First-principles data

- beta-SiC, Ni at an interstitial site (Niᵢ), charge state +1, 1 unpaired electron, free-carrier scattering neglected, defect concentration 1 × 10²⁰ cm⁻³: HSE06 (partly with r2SCAN force constants) + T-matrix and Boltzmann transport (remark: the same calculation in r2SCAN missed its lab check on dopants that give free carriers; the defect's scattering is probably a little low; leaves out scattering by the defect's spin or reorientation; may not be converged in the phonon mesh) suppression of the phonon thermal conductivity at 300 K 60 %, Δ(1/κ) at 300 K 2.8 m K/kW
- wurtzite AlN [P63mc], interstitial Co, charge +1, 2 unpaired electrons, no free-carrier scattering, 1e20 defects/cm³, averaged over directions: HSE06 (partly with r2SCAN force constants) + T-matrix and Boltzmann transport (remark: the same calculation in r2SCAN missed its lab check on dopants that give free carriers; the defect's scattering is probably a little low; leaves out scattering by the defect's spin or reorientation) suppression of the phonon thermal conductivity at 300 K 54 %, Δ(1/κ) at 300 K 3.5 m K/kW
- magnesium oxide (MgO) [Fm3̄m], Pd replacing Mg (Pd_Mg), net charge +2 per defect, number density 1 x 10^20/cm^3, scattering by free charge carriers excluded: r2SCAN + T-matrix and Boltzmann transport (remark: this method missed its lab check on dopants that give free carriers; the defect's scattering is probably a little low) suppression of the phonon thermal conductivity at 300 K 26 %, Δ(1/κ) at 300 K 6.4 m K/kW
- B3 AlSb, Ta replacing Al (Ta_Al), charge q = 0, 2S = 2, n_def = 1×10²⁰ cm⁻³: PBEsol (partly with r2SCAN force constants) + T-matrix and Boltzmann transport (remark: the same calculation in r2SCAN missed its lab check; leaves out scattering by the defect's spin or reorientation) suppression of the phonon thermal conductivity at 300 K 57 %, Δ(1/κ) at 300 K 33 m K/kW
- BN [F-43m], H on N's site, neutral, H relaxed off the site, 1e20 defects/cm³: r2SCAN + T-matrix and Boltzmann transport (remark: this method missed its lab check) suppression of the phonon thermal conductivity at 300 K 66 %, Δ(1/κ) at 300 K 2.3 m K/kW
- monoclinic Ga₂O₃, C at an interstitial site (Cᵢ), q = +4, defect density 1×10²⁰ cm⁻³, without phonon-carrier scattering, orientational average: PBEsol (partly with r2SCAN force constants) + T-matrix and Boltzmann transport (remark: the same calculation in r2SCAN missed its lab check on dopants that give free carriers; the defect's scattering is probably a little low; probably a little high, from the phonon mesh; rough, as a distortion around the defect is nearly unstable) suppression of the phonon thermal conductivity at 300 K 48 %, Δ(1/κ) at 300 K 56 m K/kW
- diamond cubic Si [Fd3̄m], Al at an interstitial site (Alᵢ), charge state +2, 1 unpaired electron, free-carrier scattering neglected, defect concentration 1 × 10²⁰ cm⁻³: r2SCAN + T-matrix and Boltzmann transport (remark: this method missed its lab check on dopants that give free carriers; leaves out scattering by the defect's spin or reorientation) suppression of the phonon thermal conductivity at 300 K 34 %, Δ(1/κ) at 300 K 3.1 m K/kW